DFT results

compound & functional & remark & valence offset (film less substrate) [eV] & conduction offset (film less substrate) [eV] \\
\hline
Nb2Se9 (010) grown on AlNbO4 (001) & r²SCAN+rVV10 with HSE06 band edges & - & 3.99 & 0.358 \\
SiO2 (001) (I-42d) grown on InGaSb2 (100) [zincblende (110)] & r²SCAN+rVV10 with HSE06 band edges & - & -4.51 & 3.20 \\
F-43m BeSe(110) on Fd-3m Ge(111) & r²SCAN+rVV10 with HSE06 band edges & - & -1.68 & 0.989 \\
Fdd2 Ba3P4(110) on P63mc ZnO(0001)B, fit 3 & r²SCAN+rVV10 with HSE06 band edges & - & 2.39 & 0.941 \\
tetragonal BaTiO3 (100) grown on PbBi2S4 (001) & r²SCAN+rVV10 with HSE06 band edges & - & -1.38 & 0.622 \\
Cu2WS4 (001) grown on Si (100) & r²SCAN+rVV10 with HSE06 band edges & - & -0.663 & 0.523 \\
MoO3 (100) grown on cubic BN (110) & r²SCAN+rVV10 with HSE06 band edges & - & -1.77 & -4.36 \\
Ho2O2Se (0001) grown on hexagonal Si3N4 (0001) & r²SCAN+rVV10 with HSE06 band edges & 4f levels left out & 0.00914 & -2.82 \\
hexagonal BN (0001) grown on CeO2 (111) & r²SCAN+rVV10 with HSE06 band edges & - & 1.29 & 3.33 \\
R-3m BaGeF6(01-12) on R-3c RhF3(10-14) & r²SCAN+rVV10 with HSE06 band edges & - & -2.95 & 2.40 \\
I-42d ZnSnAs2(110) on P3221 SiO2(10-11), fit 2 & r²SCAN+rVV10 with HSE06 band edges & - & 3.60 & -3.62 \\
rhombohedral GeTe (11-20) grown on InTaO4 (110) & r²SCAN+rVV10 with HSE06 band edges & - & 3.47 & -1.19 \\
Fm-3m BaO(100) on I4/mmm Ba3In2O6(001) & r²SCAN+rVV10 with HSE06 band edges & - & 1.03 & 2.14 \\
CaF2 (111) grown on YNbO4 (22-1) & r²SCAN+rVV10 with HSE06 band edges & - & -1.62 & 2.68 \\
BiAlO3 (11-20) grown on Sb2S3 (100) & r²SCAN+rVV10 with HSE06 band edges & - & -1.94 & -0.0490 \\
Na2Se (110) grown on CuGaSe2 (110), coincidence cell 2 & r²SCAN+rVV10 with HSE06 band edges & - & -1.12 & 0.467 \\
R-3m B6O(01-12) on 4H SiC(11-20) & r²SCAN+rVV10 with HSE06 band edges & - & 0.0110 & -0.327 \\
LiH (100) grown on GaAs (100) & r²SCAN+rVV10 with HSE06 band edges & - & -1.76 & 0.900 \\
Pbam Ca2SnO4(101) on F-43m ZnS(110) & r²SCAN+rVV10 with HSE06 band edges & - & -1.23 & -0.155 \\
P63/mmc Li3P(0001) on P63/mmc MoTe2(0001) & r²SCAN+rVV10 with HSE06 band edges & - & 0.733 & 0.809 \\
SrBi2Ta2O9 (100) grown on SrTiO3 (100) & r²SCAN+rVV10 with HSE06 band edges & - & -0.124 & 0.276 \\
YN (100) grown on rhombohedral Al2O3 (0001), coincidence cell 2 & r²SCAN+rVV10 with HSE06 band edges & - & 3.86 & -3.27 \\
MgO (100) grown on MgMoN2 (10-10), coincidence cell 4 & r²SCAN+rVV10 with HSE06 band edges & - & -4.47 & 0.940 \\
tetragonal HfO2 (001) grown on Sr3Sn2O7 (100) & r²SCAN+rVV10 with HSE06 band edges & - & -0.819 & 1.36 \\
Cu2MgSiSe4 (010) grown on CaI2 (0001) & r²SCAN+rVV10 with HSE06 band edges & - & 1.24 & -0.920 \\
Sr4As2O (101) grown on Bi2Te3 (0001) & r²SCAN+rVV10 with HSE06 band edges & - & 0.327 & 1.81 \\
Te2O5 (001) grown on CaMg2Sb2 (0001) & r²SCAN+rVV10 with HSE06 band edges & - & -3.26 & -1.10 \\
P21/c TaON(100) on Fdd2 Ag2O3(010) & r²SCAN+rVV10 with HSE06 band edges & - & 0.464 & 1.84 \\
BaMgF4 (010) grown on AgAlS2 (101) & r²SCAN+rVV10 with HSE06 band edges & - & -3.90 & 2.38 \\
MnS (100) grown on cubic ZrO2 (110) & r²SCAN+rVV10 with HSE06 band edges & - & 2.50 & 0.321 \\
P-4m2 AlGaAs2(112) [zincblende (110)] on P63mc GaN(11-20) & r²SCAN+rVV10 with HSE06 band edges & - & 1.35 & -0.102 \\
Rb2PtS2 (011) grown on MgO (100) & r²SCAN+rVV10 with HSE06 band edges & - & 2.30 & -1.99 \\